crystal & space group & system & method & calculated band gap [eV] & observed \\
\hline
antifluorite Li2Te & Fm-3m & - & HSE06@PBE & 3.15 & - \\
SiGe & P3m1 & -0.75% biaxial strain in the (0001) plane & GW (G0W0@PBEsol) & 0.91 & Si0.5Ge0.5 (alloy, amorphous): optical gap 1.45 eV (film, hydrogenated a-Si,Ge:H, about 50 at.% Ge, glow discharge, Tauc plot) \\
AgCrP2Se6 & - & sheet & HSE06 & 1.86 & - \\
La2NiTi3O10 & I-4m2 & +3% biaxial strain in the (110) plane & PBEsol & 0.00 & - \\